DFT results

We ran HSE12s on a V_S[0] center (site 2 of 4) in trigonal Cd₃Zn₃S₄Te₂ (#156) (36-atom cell) and found that its calculated largest Eg near the Fermi energy is 1.298 eV and its calculated energy separation between the highest filled and lowest empty states is 1.298 eV.